According to PBEsol, the point defect N_{O} in Ti4Ni2O (Fd-3m, No. 227) (1/4 substitution) has a substitution energy of 1.46 eV.

According to LDA, the point defect As_{Cr} in A15 Cr3Si (1/24 substitution) (remark: doubtful: it includes the strain energy of another functional's geometry) has a substitution energy of 2.32 eV.